First-principles data

- α-cristobalite SiO2(101) with 4.9 single silanols per nm², reaction O-Sn(NMe2)3* + H2O + H2O → O-Sn(NMe2)2(OH)* + HNMe2 + H2O (co-reactant's ligand exchange; following O-H* + Sn(NMe2)4 → O-Sn(NMe2)3* + HNMe2; the grafted Sn is bonded to one O of the surface), 1.63 nm² cell: r2SCAN+rVV10 lower bound on the transition state's imaginary frequency 654 cm-1
- Si(111) terminated with one H per outermost Si atom, etch step (*Si)SiH(OH)2 + HF(g) + H2O(g) → *SiH + H2O(g) + SiHF(OH)2(g) (HF breaking the last Si-Si back bond, with H2O as the proton's relay), 1.15 nm² surface cell: r2SCAN+rVV10 lower bound on the transition state's imaginary frequency 109 cm-1